ωB97M-V/SMD//B3LYP-D4 predicts that breaking of the Si-C linkage in Si(OH)F2-CH2SiH3 (model of SiC or SiCO) by two HF molecules, aqueous (1 M pre-complexed etchant, +3 explicit H2O, associative route) (remark: this method missed its lab check) has an electronic complexation energy (reactant complex minus separated reactants) of -26.5 kJ mol⁻¹, an electronic energy of the first transition structure (Si–F formation accompanied by 4 H transfers) measured from the reactants at infinite separation of -7.1 kJ mol⁻¹, an electronic energy change from the separated reactants to the first intermediate (adduct) of -43.4 kJ mol⁻¹, a SCF energy of TS2 relative to the separated reactants, Si-F bond making with H transfer of -17.5 kJ mol⁻¹, a ΔEel(separated reactants → adduct IM2) of -46.9 kJ mol⁻¹ and an electronic energy of the third TS with respect to the isolated reactants, Si-C bond cleavage coupled with transfer of 3 H of 70.6 kJ mol⁻¹.
ωB97M-V/SMD//B3LYP-D4 gives Si-Ge bond oxidation in an aqueous medium with H2O2 as the oxidizing agent (SiGe represented by a Si(GeH3)(OH)F-GeH3 cluster) (stepwise oxidation mechanism, 3 additional explicit waters, etchant concentration 1 mol/L) (remark: this method missed its lab check) an electronic complexation energy (reactant complex minus separated reactants) of -35.2 kJ mol⁻¹, a relative electronic energy of TS1 (Si–O formation and H transfer, separated reactants set to zero) of -10.4 kJ mol⁻¹, an electronic energy of INT (adduct) relative to infinitely separated reactants of -13.6 kJ mol⁻¹, a ΔE_TS2 vs. isolated reactants, Ge-O formation + Si-Ge scission + O-O scission + H transfer of 27.6 kJ mol⁻¹ and an electronic energy of the exit-channel complex relative to the separated-reactant asymptote of -519.5 kJ mol⁻¹.
ωB97M-V/SMD//B3LYP-D4 predicts that the aqueous cleavage of the Si-N bond of SiCl(OH)2-NHSiH3 (a cluster model of nitride with leftover Cl) by two HF (1 M pre-complexed etchant, +3 explicit H2O, associative route) (remark: this method missed its lab check) has an electronic complexation energy (reactant complex minus separated reactants) of -34.9 kJ mol⁻¹, an electronic energy of the first transition structure (Si–F formation accompanied by 2 H transfers) measured from the reactants at infinite separation of -22.4 kJ mol⁻¹, an electronic energy change from the separated reactants to the first intermediate (adduct) of -61.4 kJ mol⁻¹, an electronic energy of TS2 (H transfer) relative to the separated reactants of -47.4 kJ mol⁻¹, a ΔEel(separated reactants → adduct IM2) of -90.7 kJ mol⁻¹ and a third-step (Si–N bond scission) transition-state electronic energy relative to the reactants at infinite separation of -63.4 kJ mol⁻¹.
ωB97M-V/SMD//B3LYP-D4 predicts that the aqueous oxidation of the Si-P bond of SiH2(OH)-PH2 (a cluster model of phosphorus-doped silicon) by H2O2 with HCl (microsolvated by 3 additional waters, 1 M etchant with its components preassociated, oxidation via a stepwise route) (remark: this method missed its lab check) has an electronic complexation energy (reactant complex minus separated reactants) of -32.2 kJ mol⁻¹, an electronic energy of the first transition structure (Si–O formation accompanied by 2 H transfers) measured from the reactants at infinite separation of 16.6 kJ mol⁻¹, an electronic energy of INT (adduct) relative to infinitely separated reactants of -2.9 kJ mol⁻¹, a ΔE_TS2 vs. isolated reactants, P-O formation + Si-P scission + O-O scission + H transfer of 47.2 kJ mol⁻¹ and an electronic energy of the exit-channel complex relative to the separated-reactant asymptote of -466.1 kJ mol⁻¹.
ωB97M-V/SMD//B3LYP-D4 predicts that oxalic-acid-induced rupture of the W-O linkage in the WO2(OH)-OWO2OH cluster (a model of WO3) in aqueous solution (microsolvated by 3 extra waters, 1 mol/L etchant, metal binds the entering ligand first) (remark: this method missed its lab check; includes the metal's uptake of water; the metal may hold too few waters; forms with a further bridge, which can be much lower, were left out) has an electronic complexation energy (reactant complex minus separated reactants) of -110.6 kJ mol⁻¹, an electronic energy change from the separated reactants to the first transition state (forming the W-O bond) of -94.7 kJ mol⁻¹, an electronic energy of the first intermediate (bond intact, new non-water ligand on the metal) relative to the separated reactants of -114.7 kJ mol⁻¹, an Eel(INT2) − Eel(separated reactants) with the bond intact and a new non-H2O ligand on the metal of -148.3 kJ mol⁻¹, a third-step (W–O bond scission) transition-state electronic energy relative to the reactants at infinite separation of -108.7 kJ mol⁻¹ and an electronic energy of the exit-channel complex relative to the separated-reactant asymptote of -123.7 kJ mol⁻¹.
ωB97M-V/SMD//B3LYP-D4 gives the aqueous cleavage of the Ge-Ge bond of Ge(OH)2-Ge on an edge of a ten-atom cage cut from germanium and capped with H, as on a (100) face (a cluster model of germanium) by OH⁻ (3 extra explicit H2O, [etchant] = 1 M, associative pathway) (remark: this method missed its lab check) an electronic complexation energy (reactant complex minus separated reactants) of -65.3 kJ mol⁻¹, an electronic energy change from the separated reactants to the first transition state (forming the Ge-O bond) of -35.2 kJ mol⁻¹, an electronic energy change from the separated reactants to the first intermediate (adduct) of -56.5 kJ mol⁻¹, an electronic energy at the second saddle point (breaking Ge···Ge bond) with the separated reactants taken as zero of -22.5 kJ mol⁻¹, an electronic energy of IM2 (bond cleaved, new group attached to the centre) with respect to the isolated reactants of -42.7 kJ mol⁻¹ and an electronic energy ΔE of the third TS (transfer of H) measured from the isolated reactants of 14.5 kJ mol⁻¹.
ωB97M-V/SMD//B3LYP-D4 gives In-P bond oxidation in an aqueous medium with H2O2 as the oxidizing agent (InP represented by an In(OH)2(H2O)-PH2 cluster) (multistep oxidation, 1 extra explicit water, 1 M etchant) (remark: this method missed its lab check; includes the metal's uptake of water; the metal may hold too few waters) an electronic complexation energy (reactant complex minus separated reactants) of -65.9 kJ mol⁻¹, an electronic energy of the first intermediate relative to the separated reactants (with the bond whole and no new group other than water on the metal after the oxidant has split) of -375.4 kJ/mol, a ΔEel(TS2, In–O formation) vs. separated reactants of -365.1 kJ mol⁻¹, an electronic energy of the second intermediate relative to the separated reactants (with the bond whole and a new group other than water on the metal after the oxidant has split) of -377.4 kJ/mol, an electronic energy of TS3 (2 H transfers) relative to the separated reactants of -338.1 kJ mol⁻¹ and an electronic energy of the third intermediate relative to the separated reactants (with the bond whole and a new group other than water on the metal after the oxidant has split) of -346.3 kJ/mol.
ωB97M-V/SMD//B3LYP-D4 gives the wet-etch step in which aqueous OH⁻ and N(CH3)4⁺ together break the Si-O bond of the SiO2 model Si(OH)F2-OSi(OH)3 (1 M pre-complexed etchant, +3 explicit H2O, associative route) (remark: this method missed its lab check) an electronic complexation energy (reactant complex minus separated reactants) of -136.5 kJ mol⁻¹, an electronic energy change from the separated reactants to the first transition state (forming the Si-O bond) of -100.6 kJ mol⁻¹, an electronic energy change from the separated reactants to the first intermediate (adduct) of -103.4 kJ mol⁻¹, a second-step (2 H transfers) transition-state electronic energy relative to the reactants at infinite separation of -87.5 kJ mol⁻¹, a ΔEel(separated reactants → adduct IM2) of -169.0 kJ mol⁻¹ and a third-step (Si–O bond scission) transition-state electronic energy relative to the reactants at infinite separation of -93.9 kJ mol⁻¹.
ωB97M-V/SMD//B3LYP-D4 gives the HO2⁻-driven Si-O bond cleavage in water of the low-k OSG cluster model Si(CH3)2(OH)-OSi(OH)3, with HO2⁻ keeping its O-O bond (3 extra explicit H2O, [etchant] = 1 M, associative pathway) (remark: this method missed its lab check) an electronic complexation energy (reactant complex minus separated reactants) of -94.8 kJ mol⁻¹, a relative electronic energy of TS1 (Si–O formation and H transfer, separated reactants set to zero) of -32.5 kJ mol⁻¹, an electronic energy of INT (adduct) relative to infinitely separated reactants of -55.1 kJ mol⁻¹, an electronic energy of the second transition state (Si–O bond breaking) with respect to the isolated reactants of -24.4 kJ mol⁻¹ and an electronic energy of the exit-channel complex relative to the separated-reactant asymptote of -65.1 kJ mol⁻¹.
ωB97M-V/SMD//B3LYP-D4 predicts that H3PO4 attack on a Ge(OH)3-OSiH3 cluster representing oxidized SiGe with Ge–O bond rupture in aqueous medium (4 extra explicit H2O, [etchant] = 1 M, associative pathway) (remark: this method missed its lab check) has an electronic complexation energy (reactant complex minus separated reactants) of -44.5 kJ mol⁻¹, an electronic energy change from the separated reactants to the first transition state (forming the Ge-O bond) of -37.4 kJ mol⁻¹, an electronic energy change from the separated reactants to the first intermediate (adduct) of -53.0 kJ mol⁻¹, an electronic energy of TS2 (H transfer) relative to the separated reactants of -28.2 kJ mol⁻¹, a ΔEel(separated reactants → adduct IM2) of -31.9 kJ mol⁻¹ and a third-step (Ge–O bond scission) transition-state electronic energy relative to the reactants at infinite separation of -25.4 kJ mol⁻¹.
ωB97M-V/SMD//B3LYP-D4 gives the aqueous cleavage of the Ga-O bond of Ga(OH)2(H2O)-OZn(OH)(H2O)2 (a cluster model of an oxide of In, Ga, Zn or Sn, such as IGZO or ITO) by oxalic acid (microsolvated by 3 extra waters, 1 mol/L etchant, metal binds the entering ligand first) (remark: this method missed its lab check; includes the metal's uptake of water; the metal may hold too few waters; forms with a further bridge, which can be much lower, were left out) an electronic complexation energy (reactant complex minus separated reactants) of -137.8 kJ mol⁻¹, an Eel(INT2) − Eel(separated reactants) with the bond intact and a new non-H2O ligand on the metal of -174.0 kJ mol⁻¹, an Eel(TS3, Ga–O breaking and H transfer) − Eel(separated reactants) of -103.4 kJ mol⁻¹ and an electronic energy of the exit-channel complex relative to the separated-reactant asymptote of -146.7 kJ mol⁻¹.
ωB97M-V/SMD//B3LYP-D4 predicts that the aqueous cleavage of the Si-O bond of Si(OH)3-OAs(OH)2 (a cluster model of arsenic-doped oxide) by F⁻ with NH4⁺ (1 M pre-complexed etchant, +3 explicit H2O, associative route) (remark: this method missed its lab check) has an electronic complexation energy (reactant complex minus separated reactants) of -69.8 kJ mol⁻¹, an electronic energy change from the separated reactants to the first transition state (forming the Si-F bond) of -44.5 kJ mol⁻¹, an electronic energy of INT (adduct) relative to infinitely separated reactants of -61.1 kJ mol⁻¹, an electronic energy of the second transition state (Si–O bond breaking) with respect to the isolated reactants of -29.6 kJ mol⁻¹ and an electronic energy of the exit-channel complex relative to the separated-reactant asymptote of -38.1 kJ mol⁻¹.
ωB97M-V/SMD//B3LYP-D4 predicts that water-induced Sc–N bond scission in aqueous ScCl2(H2O)-NHSc(OH)2(H2O) (a molecular model of ScN) (hydrolysis in pure H₂O, 3 explicit waters in addition to the reactants) (remark: this method missed its lab check; includes the metal's uptake of water; the metal may hold too few waters; forms with a further bridge, which can be much lower, were left out) has an electronic complexation energy (reactant complex minus separated reactants) of -165.3 kJ mol⁻¹, an electronic energy of the transition state relative to the separated reactants (Sc-N breaks and H transfer) of -94.0 kJ/mol and an electronic energy of the exit-channel complex relative to the separated-reactant asymptote of -212.4 kJ mol⁻¹.
ωB97M-V/SMD//B3LYP-D4 gives the wet-etch step in which aqueous HF2⁻ and NH4⁺ together break the Si-Ge bond of the SiGe model Si(GeH3)2(OH)-GeH3 (1 M pre-complexed etchant, +3 explicit H2O, associative route) (remark: this method missed its lab check) an electronic complexation energy (reactant complex minus separated reactants) of -40.5 kJ mol⁻¹, an electronic energy change from the separated reactants to the first transition state (forming the Si-F bond) of -8.1 kJ mol⁻¹, an electronic energy change from the separated reactants to the first intermediate (adduct) of -20.4 kJ mol⁻¹, an electronic energy of IM2 (bond cleaved, new group attached to the centre) with respect to the isolated reactants of -8.3 kJ mol⁻¹, an electronic energy of TS3 (2 H transfers) relative to the separated reactants of 8.5 kJ mol⁻¹ and an electronic energy of the exit-channel complex relative to the separated-reactant asymptote of -121.2 kJ mol⁻¹.
ωB97M-V/SMD//B3LYP-D4 gives the aqueous cleavage of the Ge-Ge bond of GeH2(GeH3)-GeH3 (a cluster model of germanium) by HF2⁻ (6 further explicit waters, etchant at 1 mol/L, direct path with no adduct) (remark: this method missed its lab check) an electronic complexation energy (reactant complex minus separated reactants) of -15.3 kJ mol⁻¹, a ΔEel(INT, bond cleaved, new group on the central atom) vs. separated reactants of 101.8 kJ mol⁻¹, an electronic energy of TS2 (H transfer) relative to the separated reactants of 112.2 kJ mol⁻¹ and an electronic energy of the exit-channel complex relative to the separated-reactant asymptote of -13.1 kJ mol⁻¹.
ωB97M-V/SMD//B3LYP-D4 gives the reaction of H3O⁺(aq) with the AlN model cluster AlCl2(H2O)-NHAl(OH)2(H2O) that hydrolyzes the Al–N bond (hydrolysis reaction, 3 additional explicit waters, etchant concentration 1 mol/L) (remark: this method missed its lab check; includes the metal's uptake of water; the metal may hold too few waters; forms with a further bridge, which can be much lower, were left out) an electronic complexation energy (reactant complex minus separated reactants) of -105.8 kJ mol⁻¹, a relative electronic energy of the Al–N cleavage transition state (separated reactants as zero) of -54.3 kJ mol⁻¹ and an electronic energy of the exit-channel complex relative to the separated-reactant asymptote of -175.8 kJ mol⁻¹.
ωB97M-V/SMD//B3LYP-D4 predicts that the aqueous cleavage of the Sn-O bond of Sn(OH)3-OSn(OH)3 (a cluster model of SnO2) by water (4 further explicit waters, in pure water, hydrolysis) (remark: this method missed its lab check; includes the metal's uptake of water; the metal may hold too few waters; forms with a further bridge, which can be much lower, were left out) has an electronic complexation energy (reactant complex minus separated reactants) of -183.0 kJ mol⁻¹, an electronic energy of the transition state relative to the separated reactants (Sn-O breaks and H transfer) of -126.4 kJ/mol and an electronic energy of the exit-channel complex relative to the separated-reactant asymptote of -146.6 kJ mol⁻¹.
ωB97M-V/SMD//B3LYP-D4 predicts that the aqueous cleavage of the Si-N bond of Si(OSiH3)3-NHSiH3 (a cluster model of silicon oxynitride) by F⁻ with NH4⁺ (3 further explicit waters, etchant at 1 mol/L, its parts already together, associative path) (remark: this method missed its lab check) has an electronic complexation energy (reactant complex minus separated reactants) of -35.0 kJ mol⁻¹, an electronic energy change from the separated reactants to the first transition state (forming the Si-F bond) of -38.0 kJ mol⁻¹, an electronic energy change from the separated reactants to the first intermediate (adduct) of -62.3 kJ mol⁻¹, an electronic energy of TS2 (H transfer) relative to the separated reactants of -18.9 kJ mol⁻¹, a ΔEel(separated reactants → adduct IM2) of -46.7 kJ mol⁻¹ and a third-step (Si–N bond scission) transition-state electronic energy relative to the reactants at infinite separation of -19.8 kJ mol⁻¹.
ωB97M-V/SMD//B3LYP-D4 predicts that Si–Si bond scission by OH⁻ in water for the silicon model cluster Si(SiH3)(OH)2–SiH3 (6 extra explicit H2O, [etchant] = 1 M, associative pathway) (remark: this method missed its lab check) has an electronic complexation energy (reactant complex minus separated reactants) of -88.5 kJ mol⁻¹, an electronic energy of the first transition structure (Si–O formation accompanied by 2 H transfers) measured from the reactants at infinite separation of -28.3 kJ mol⁻¹, an electronic energy change from the separated reactants to the first intermediate (adduct) of -73.4 kJ mol⁻¹, an electronic energy at the second saddle point (breaking Si···Si bond) with the separated reactants taken as zero of -64.8 kJ mol⁻¹, an electronic energy of IM2 (bond cleaved, new group attached to the centre) with respect to the isolated reactants of -85.3 kJ mol⁻¹ and an electronic energy ΔE of the third TS (transfer of H) measured from the isolated reactants of -72.3 kJ mol⁻¹.
ωB97M-V/SMD//B3LYP-D4 gives the aqueous cleavage of the Ge-Si bond of GeH2-Si on an edge of a ten-atom cage cut from silicon and capped with H, as on a (100) face, with Si elsewhere (a cluster model of SiGe) by HF2⁻ (extra explicit H2O: 3, etchant: 1 mol/L, pathway: direct, no adduct) (remark: this method missed its lab check) an electronic complexation energy (reactant complex minus separated reactants) of -25.0 kJ mol⁻¹, an electronic energy of the transition state with respect to the isolated reactants, Ge-F bond forming while Ge-Si breaks with a single H transfer of 116.0 kJ mol⁻¹ and an electronic energy of the exit-channel complex relative to the separated-reactant asymptote of -21.2 kJ mol⁻¹.
ωB97M-V/SMD//B3LYP-D4 gives the aqueous cleavage of the Si-Cl bond of Si(SiH3)3-Cl (a cluster model of silicon after a halogen's etch) by HF (2 further explicit waters, etchant at 1 mol/L, associative path) (remark: this method missed its lab check) an electronic complexation energy (reactant complex minus separated reactants) of -23.1 kJ mol⁻¹, a relative electronic energy of TS1 (Si–F formation and H transfer, separated reactants set to zero) of -18.6 kJ mol⁻¹, an electronic energy of INT (adduct) relative to infinitely separated reactants of -39.0 kJ mol⁻¹, a relative electronic energy of transition state 2 (Si-Cl scission and H transfer, separated reactants as zero) of -4.3 kJ mol⁻¹ and an electronic energy of the exit-channel complex relative to the separated-reactant asymptote of -50.6 kJ mol⁻¹.
ωB97M-V/SMD//B3LYP-D4 predicts that the aqueous oxidation of the Si-Sb bond of SiH2(OH)-SbH2 (a cluster model of antimony-doped silicon) by H2SO5 (3 further explicit waters, etchant at 1 mol/L, its parts already together, one-step oxidation) (remark: this method missed its lab check) has an electronic complexation energy (reactant complex minus separated reactants) of -32.4 kJ mol⁻¹, an electronic energy of the transition state relative to the separated reactants (Si-O forms, Sb-O forms, Si-Sb breaks, O-O breaks and 2 H transfers) of 26.0 kJ/mol and an electronic energy of the exit-channel complex relative to the separated-reactant asymptote of -490.7 kJ mol⁻¹.
ωB97M-V/SMD//B3LYP-D4 gives the aqueous cleavage of the In-O bond of In(OH)2(H2O)-OSn(OH)3 (a cluster model of an oxide of In, Ga, Zn or Sn, such as IGZO or ITO) by H2O2 (keeping its O-O bond) (microsolvated by 3 extra waters, 1 mol/L etchant, metal binds the entering ligand first) (remark: this method missed its lab check; includes the metal's uptake of water; the metal may hold too few waters; forms with a further bridge, which can be much lower, were left out) an electronic complexation energy (reactant complex minus separated reactants) of -173.5 kJ mol⁻¹, an electronic energy of the intermediate (bond intact, new non-water ligand on the metal) relative to separated reactants of -157.9 kJ mol⁻¹ and an electronic energy of the second transition state (In–O bond breaking) with respect to the isolated reactants of -116.3 kJ mol⁻¹.
ωB97M-V/SMD//B3LYP-D4 gives the aqueous cleavage of the Hf-O bond of Hf(OH)F2-OHf(OH)3 (a cluster model of HfO2) by HCl (3 further explicit waters, etchant at 1 mol/L, its parts already together, a path on which the metal first binds the new group) (remark: this method missed its lab check; includes the metal's uptake of water; the metal may hold too few waters; forms with a further bridge, which can be much lower, were left out) an electronic complexation energy (reactant complex minus separated reactants) of -201.0 kJ mol⁻¹, an electronic energy change from the separated reactants to the first transition state (forming the Hf-Cl bond) of -178.9 kJ mol⁻¹, an electronic energy of the intermediate (bond intact, new non-water ligand on the metal) relative to separated reactants of -226.7 kJ mol⁻¹, an electronic energy of the second transition state (Hf–O bond breaking) with respect to the isolated reactants of -157.1 kJ mol⁻¹ and an electronic energy of the exit-channel complex relative to the separated-reactant asymptote of -178.3 kJ mol⁻¹.
ωB97M-V/SMD//B3LYP-D4 predicts that the wet-etch step in which aqueous F⁻ together with NH4⁺ breaks the Si-N bond of Si(CH3)2(NH2)-NHSiH3 (cluster model for SiCN) (1 M pre-complexed etchant, +3 explicit H2O, associative route) (remark: this method missed its lab check) has an electronic complexation energy (reactant complex minus separated reactants) of -41.1 kJ mol⁻¹, a relative electronic energy of TS1 (Si–F formation and H transfer, separated reactants set to zero) of 8.9 kJ mol⁻¹, an electronic energy of INT (adduct) relative to infinitely separated reactants of -28.0 kJ mol⁻¹, an electronic energy of the second transition state (Si–N bond breaking) with respect to the isolated reactants of -28.3 kJ mol⁻¹ and an electronic energy of the exit-channel complex relative to the separated-reactant asymptote of -88.9 kJ mol⁻¹.
ωB97M-V/SMD//B3LYP-D4 gives the Si(NH2)(OH)2-OSiH3 + H2F3⁻ reaction in water (Si–O cleavage, silicon oxynitride cluster model) (3 extra explicit H2O, [etchant] = 1 M, associative pathway) (remark: this method missed its lab check) an electronic complexation energy (reactant complex minus separated reactants) of -79.0 kJ mol⁻¹, an electronic energy change from the separated reactants to the first transition state (forming the Si-F bond) of -65.1 kJ mol⁻¹, an electronic energy change from the separated reactants to the first intermediate (adduct) of -125.0 kJ mol⁻¹, a SCF energy of TS2 relative to the separated reactants, Si-F bond making with H transfer of -85.9 kJ mol⁻¹, a ΔEel(separated reactants → adduct IM2) of -111.9 kJ mol⁻¹ and an electronic energy ΔE of the third TS (transfer of H) measured from the isolated reactants of -109.5 kJ mol⁻¹.
ωB97M-V/SMD//B3LYP-D4 predicts that the aqueous oxidation of the Si-Ge bond of Si(GeH3)(OH)F-GeH3 (a cluster model of SiGe) by HO2⁻ (3 further explicit waters, etchant at 1 mol/L, multistep oxidation) (remark: this method missed its lab check) has an electronic complexation energy (reactant complex minus separated reactants) of -83.1 kJ mol⁻¹, an electronic energy of the first transition structure (Si–O formation accompanied by 2 H transfers) measured from the reactants at infinite separation of -37.4 kJ mol⁻¹, an electronic energy change from the separated reactants to the first intermediate (adduct) of -95.6 kJ mol⁻¹, an electronic energy of the second transition state (Si–Ge bond breaking) with respect to the isolated reactants of -76.8 kJ mol⁻¹, an electronic energy of IM2 (bond cleaved, new group attached to the centre) with respect to the isolated reactants of -95.8 kJ mol⁻¹ and an electronic energy of the third transition state relative to the separated reactants (Ge-O forms, O-O breaks and H transfer) of -41.6 kJ/mol.
ωB97M-V/SMD//B3LYP-D4 predicts that the wet-etch step in which aqueous F⁻ together with NH4⁺ breaks the Si-N bond of Si(CH2SiH3)(OH)2-NHSiH3 (cluster model for SiCN) (1 M pre-complexed etchant, +3 explicit H2O, associative route) (remark: this method missed its lab check) has an electronic complexation energy (reactant complex minus separated reactants) of -54.1 kJ mol⁻¹, an electronic energy change from the separated reactants to the first transition state (forming the Si-F bond) of -25.5 kJ mol⁻¹, an electronic energy change from the separated reactants to the first intermediate (adduct) of -41.5 kJ mol⁻¹, an electronic energy of TS2 (H transfer) relative to the separated reactants of -10.7 kJ mol⁻¹, a ΔEel(separated reactants → adduct IM2) of -48.2 kJ mol⁻¹ and an electronic energy ΔE of the third TS (transfer of H) measured from the isolated reactants of -31.9 kJ mol⁻¹.
ωB97M-V/SMD//B3LYP-D4 gives the aqueous cleavage of the Si-O bond of Si(CH2OH)(OH)2-OSiH3 (a cluster model of a low-k film or a silane's monolayer) by acid hydrolysis with H3O⁺ (3 further explicit waters, etchant at 1 mol/L, associative path) (remark: this method missed its lab check; probably too high, as the hydronium must stay beside the bond) an electronic complexation energy (reactant complex minus separated reactants) of -49.9 kJ mol⁻¹, an electronic energy of the first transition structure (Si–O formation accompanied by 2 H transfers) measured from the reactants at infinite separation of 7.9 kJ mol⁻¹, an electronic energy of INT (adduct) relative to infinitely separated reactants of 6.3 kJ mol⁻¹, a relative electronic energy of transition state 2 (Si-O scission and H transfer, separated reactants as zero) of 14.9 kJ mol⁻¹ and an electronic energy of the exit-channel complex relative to the separated-reactant asymptote of -28.2 kJ mol⁻¹.